Calculated properties

formula  space group  theory  calculated band gap [eV]
Al5InN6  P2/m  HSEsol  4.75